Calculated properties

We ran LAK on r2SCAN geometries on an O atom (bonded to 1 In, 1 Ga and 1 Zn at 1.83 to 2.09 Å) in a-InGaZnO4 obtained at a quenching rate of 270 K ps⁻¹ (defect-free, melt-quenched sample 8) (remark: such values missed their lab check; a learned potential made the glass) and found that its ¹⁷O quadrupole coupling C_Q (eQV_zz/h) is 4.74 MHz.
We ran ωB97M-V//ωB97X-D3(BJ) on the gas-phase dissociative ionization e⁻ + SnEt3Cl → SnEt2Cl⁺ + C2H5 + 2 e⁻ (remark: not checked against measurements) and found that its thermochemical threshold E_th(0 K) is 9.50 eV.
When CpH adsorbed on Ru(0001), with a quarter layer of O in hcp hollows (2×2) (not dissociated, surface concentration 0.99E14 cm-2) is calculated with vdW-DF2 (remark: a bond of the surface opens), the shortest interfacial C-O bond, adsorbate C to substrate O is 1.47 Å.
When the band of the rock of CH3 bonded to O (6 modes per cell) at the reacting site after the step O-H* + Hf(OMe)4 → O-Hf(OMe)3* + MeOH on hydroxylated α-Al2O3(0001), with 15.3 bridging OH per nm² (1.4 nm² cell) is calculated with r2SCAN+rVV10 (remark: such values missed their lab check in r2SCAN+rVV10; the product may have lower forms), the harmonic wavenumber of the lowest mode in the band is 1171 cm⁻¹ and the harmonic wavenumber of the highest mode in the band is 1183 cm⁻¹.
We ran HSE06 (partly with r2SCAN force constants) + T-matrix and Boltzmann transport on the Be_C defect in 3C-SiC in F-43m, cubic (charge state 0, 2 unpaired spins) (remark: the same calculation in r2SCAN missed its lab check; leaves out scattering by the defect's spin or reorientation; may not be converged in the phonon mesh; from a small supercell, whose images affect the defect strongly) and found that its critical defect concentration for a 10% drop in κ_L at 300 K is 1.6e+18 per cm³ and its critical defect concentration for a 50% drop in κ_L at 300 K is 3.1e+19 per cm³.
We ran ωB97M-V//ωB97X-D3(BJ) on the gas-phase dissociation SnMe3(OPh)⁺ → SnMe2(OPh)⁺ (rearranged) + CH3 (remark: not checked against measurements) and found that its energy of dissociation at 0 K is 2.19 eV.
We ran ωB97M-V//ωB97X-D3(BJ) on gaseous Si(NEt2)(OMe) (name: (diethylamido)(methoxo)silicon) (remark: not checked against measurements) and found that its ionization energy (adiabatic) is 7.91 eV.
We ran r2SCAN+rVV10 on free-standing monolayer h-BN with a four-atom hole (one N and its three neighbours) whose 6 rim atoms each carry one H (in a periodic sheet of 74 atoms) and found that its net spin magnetic moment μ_s is 0.00 Bohr magnetons, its radius of the widest straight channel through the sheet (to the nuclei) is 1.78 Å, its out-of-plane buckling is 1.87 Å and its largest displacement of an atom as the defect relaxes is 1.53 Å.
When the Ni_Si defect in zinc-blende Ge0.5Si0.5 is calculated with G0W0 from r2SCAN + r2SCAN relaxation energies (remark: less sure for a partly filled d or f shell; a charge may not be stable; not converged with the cell's size; not checked against measurements), the double acceptor level (2-/-) above E_v is 1.20 eV.
When gaseous CuCl(NMe3) (name: chloro(trimethylamine)copper) is calculated with ωB97M-V//ωB97X-D3(BJ), the energy of the relaxed cation relative to the cation at the neutral geometry is -0.13 eV.
When the gas-phase dissociative electron attachment e⁻ + InMe2(SiH3) → InMe2 + SiH3⁻ is calculated with PBE0-D3(BJ)//ωB97X-D3(BJ) (remark: not checked against measurements), the thermochemical threshold E_th(0 K) is 1.28 eV.
When the Ge_Mg defect in MgO (N_defect = 1E+20 cm-3, zero defect charge) is calculated with HSE06 (partly with r2SCAN force constants) + T-matrix and Boltzmann transport (remark: the same calculation in r2SCAN missed its lab check), the average phonon-defect scattering rate at 2 THz due to the mass difference only is 0.46 ns⁻¹, the average phonon-defect scattering rate at 3 THz due to the mass difference only is 3.6 ns⁻¹, the average phonon-defect scattering rate at 4 THz due to the mass difference only is 24 ns⁻¹, the average phonon-defect scattering rate at 6 THz due to the mass difference only is 160 ns⁻¹, the average phonon-defect scattering rate at 8 THz due to the mass difference only is 34 ns⁻¹ and the average phonon-defect scattering rate at 12 THz due to the mass difference only is 19 ns⁻¹.
When an O vacancy near the interface of amorphous Al2O3 on amorphous SiO2 (1.4 Å into the amorphous SiO2 from interface 2, at a site bonded to 1 Al + 1 Si) is calculated with r2SCAN (remark: one site in one model; not converged with the cell's size; the same calculation in HSE06 missed its lab check), the spacing of the (q/q−1) and (q+1/q) charge transition levels, U_eff = ε(q/q−1) − ε(q+1/q), at q = +1 is -1.02 eV.
We ran r2SCAN on Cu diffusing by the vacancy mechanism in CoSi2 in Fm-3m, cubic (replacing silicon, with a silicon-site vacancy as its partner) (remark: not checked against measurements; a structure wasn't relaxed in its final electronic state) and found that its solute–vacancy binding energy (positive = attractive) is 0.06 eV.
We ran HSE06 on r2SCAN geometries on an O atom (neighbours Zn at 1.91 Å (which has 4 O), Ga at 1.95 Å (6 O), Ga at 1.97 Å (4 O); 2.42 Å from the defect) at interstitial H (charge -1; as H on metal; nearest metals In at 1.8 Å, Ga at 1.9 Å, Zn at 3.3 Å, In at 3.4 Å and In at 3.4 Å) in amorphous oxide with a metal composition of In:Ga:Zn = 2:2:1 (remark: such values missed their lab check; a learned potential made the glass; usually not the lowest form at this charge; includes a lasting rearrangement of the glass) and found that its ¹⁷O quadrupole coupling C_Q (eQV_zz/h) is 5.24 MHz and its quadrupole asymmetry parameter η is 0.68.
When the etch reaction HfF4(s) + 3 CF3COOH(g) → HfF(CF3COO)3(g) + 3 HF(g) of bulk crystalline HfF4 in C2/c is calculated with HSE06-D3(BJ)//r2SCAN+rVV10 (remark: only r2SCAN+rVV10 has a lab check's verdict), the overall reaction energy per atom removed is 2.92 eV.